Computed values

We ran hybrid DFT (HSE06) on the Al-vacancy pair (Al_{Ti}–V_{O}) in antiferrodistortive strontium titanate (charge +2, spin 1/2, on the O site with 4 Sr and 2 Ti at a mean 2.49 Å, about C1 symmetry, nucleus: O with 1 Al at 1.85 Å, 1 Ti at 1.93 Å and 3 Sr at 2.74 to 2.85 Å, 2.64 Å from the atom with the most spin, mean of 2 alike) (remark: some of the distortion may be the host's own) and found that its principal ¹⁷O hyperfine value (smallest in size) is 1.43 MHz, its principal ¹⁷O hyperfine value (middle in size) is 1.69 MHz, its principal ¹⁷O hyperfine value (largest in size) is -6.01 MHz and its core-polarization part of the isotropic ¹⁷O hyperfine coupling is 2.03 MHz.
We ran hybrid DFT (HSE06) on Sn on Hf's site next to W on Hf's site in monoclinic HfO2 (P21/c) (charge 0, spin 1, about C1 symmetry, nucleus: O with 1 W at 2.02 Å and 2 Hf at 2.06 to 2.15 Å, 2.02 Å from the atom with the most spin) and found that its principal ¹⁷O hyperfine value (smallest in size) is -0.20 MHz, its principal ¹⁷O hyperfine value (middle in size) is 2.88 MHz, its principal ¹⁷O hyperfine value (largest in size) is -5.44 MHz and its core-polarization part of the isotropic ¹⁷O hyperfine coupling is 1.38 MHz.
We ran hybrid DFT (HSE06) on F on O's site next to N on O's site in cubic Y2O3 (Ia-3) (charge -1, spin 1/2, about C1 symmetry, nucleus: O with 4 Y at 2.21 to 2.29 Å, 2.25 Å from the atom with the most spin) (remark: this charge is never the stable one) and found that its principal ¹⁷O hyperfine value (smallest in size) is -10.6 MHz, its principal ¹⁷O hyperfine value (middle in size) is -11.0 MHz, its principal ¹⁷O hyperfine value (largest in size) is -21.7 MHz and its core-polarization part of the isotropic ¹⁷O hyperfine coupling is 2.30 MHz.
When the N-S pair (N_{O}–S_{O}) in beta-gallium oxide (charge 0, spin 1/2, on the O site with 3 Ga at a mean 1.91 Å and the O site with 3 Ga at a mean 1.87 Å, about C1 symmetry, nucleus: O with 3 Ga at 1.84 to 1.94 Å, 3.03 Å from the atom with the most spin) is calculated with hybrid DFT (HSE06) (remark: this charge is never the stable one), the principal ¹⁷O hyperfine value (smallest in size) is 1.10 MHz, the principal ¹⁷O hyperfine value (middle in size) is 1.13 MHz, the principal ¹⁷O hyperfine value (largest in size) is -7.91 MHz and the core-polarization part of the isotropic ¹⁷O hyperfine coupling is 2.33 MHz.
When Ca on Al's site next to interstitial Cu in alpha-Al2O3 (R-3c) (charge +1, spin 1/2, about C1 symmetry, nucleus: O with 4 Al at 1.89 to 2.09 Å and 1 Cu at 2.03 Å, 2.03 Å from the atom with the most spin) is calculated with hybrid DFT (HSE06), the principal ¹⁷O hyperfine value (smallest in size) is -4.63 MHz, the principal ¹⁷O hyperfine value (middle in size) is -4.75 MHz, the principal ¹⁷O hyperfine value (largest in size) is -23.2 MHz and the core-polarization part of the isotropic ¹⁷O hyperfine coupling is 4.23 MHz.
We ran hybrid DFT (HSE06) on the Sr-W pair (Sr_{Hf}–W_{Hf}) in HZO (HfZrO4) (Pc) (polar orthorhombic phase, Hf and Zr in alternate (001) planes, charge -2, spin 1, about C1 symmetry, nucleus: O with 2 Zr at 2.08 to 2.35 Å, 1 W at 2.12 Å and 1 Hf at 2.21 Å, 2.12 Å from the atom with the most spin) and found that its principal ¹⁷O hyperfine value (smallest in size) is 0.30 MHz, its principal ¹⁷O hyperfine value (middle in size) is -3.19 MHz, its principal ¹⁷O hyperfine value (largest in size) is 5.38 MHz and its core-polarization part of the isotropic ¹⁷O hyperfine coupling is 0.84 MHz.
We ran hybrid DFT (HSE06) on the Hf-La pair (Hf_{Zr}–La_{Zr}) in monoclinic zirconia (P21/c) (charge 0, spin 1/2, about C1 symmetry, nucleus: O with 1 Hf at 2.04 Å, 1 O at 2.11 Å, 1 Zr at 2.12 Å and 1 La at 2.38 Å, with the most spin) (remark: a lower, rearranged state exists) and found that its principal ¹⁷O hyperfine value (smallest in size) is 21.0 MHz, its principal ¹⁷O hyperfine value (middle in size) is 22.5 MHz, its principal ¹⁷O hyperfine value (largest in size) is -215 MHz and its core-polarization part of the isotropic ¹⁷O hyperfine coupling is 67.8 MHz.
We ran hybrid DFT (HSE06) on F on O's site next to N on O's site in anatase TiO2 (I41/amd) (charge +1, spin 1/2, about Cs symmetry, nucleus: O with 3 Ti at 1.91 to 2.00 Å, 2.75 Å from the atom with the most spin, mean of 2 alike) (remark: this charge is never the stable one) and found that its principal ¹⁷O hyperfine value (smallest in size) is -5.30 MHz, its principal ¹⁷O hyperfine value (middle in size) is -5.38 MHz, its principal ¹⁷O hyperfine value (largest in size) is -22.9 MHz and its core-polarization part of the isotropic ¹⁷O hyperfine coupling is 4.86 MHz.
We ran hybrid DFT (HSE06) on Ti at the La position in hexagonal lanthanum oxide (charge +2, spin 1/2, about Cs symmetry, nucleus: O with 5 La at 2.67 to 2.81 Å and 4 O at 2.96 to 2.97 Å, with the most spin) and found that its principal ¹⁷O hyperfine value (smallest in size) is 85.6 MHz, its principal ¹⁷O hyperfine value (middle in size) is 86.3 MHz, its principal ¹⁷O hyperfine value (largest in size) is -292 MHz and its core-polarization part of the isotropic ¹⁷O hyperfine coupling is 109 MHz.
When Pt on Ge's site in rutile GeO2 (P42/mnm) (charge +1, spin 1/2, about D2h symmetry, nucleus: O with 1 Pt at 1.91 Å and 2 Ge at 1.92 Å, 1.91 Å from the atom with the most spin, mean of 2 alike) is calculated with hybrid DFT (HSE06), the principal ¹⁷O hyperfine value (smallest in size) is 10.3 MHz, the principal ¹⁷O hyperfine value (middle in size) is 11.3 MHz, the principal ¹⁷O hyperfine value (largest in size) is -68.4 MHz and the core-polarization part of the isotropic ¹⁷O hyperfine coupling is 22.0 MHz.
When the Hf-F pair (Hf_{In}–F_{i}) in cubic indium oxide (charge +1, spin 1/2, on the In site with 6 O at a mean 2.19 Å, about C1 symmetry, nucleus: O with 4 In at 2.13 to 2.23 Å, 2.62 Å from the atom with the most spin) is calculated with hybrid DFT (HSE06) (remark: a lower, rearranged state exists), the principal ¹⁷O hyperfine value (smallest in size) is 0.62 MHz, the principal ¹⁷O hyperfine value (middle in size) is 0.72 MHz, the principal ¹⁷O hyperfine value (largest in size) is -35.4 MHz and the core-polarization part of the isotropic ¹⁷O hyperfine coupling is 10.2 MHz.
When the Na-H pair (Na_{Mg}–H_{i}) in magnesium oxide (MgO) (Fm-3m) (charge -1, spin 1/2, about C3v symmetry, nucleus: O with 1 H at 1.95 Å, 5 Mg at 1.98 to 2.17 Å and 1 Na at 2.30 Å, 1.95 Å from the atom with the most spin, mean of 3 alike) is calculated with hybrid DFT (HSE06) (remark: this charge is never the stable one), the principal ¹⁷O hyperfine value (smallest in size) is -62.3 MHz, the principal ¹⁷O hyperfine value (middle in size) is -62.3 MHz, the principal ¹⁷O hyperfine value (largest in size) is -117 MHz and the core-polarization part of the isotropic ¹⁷O hyperfine coupling is 14.3 MHz.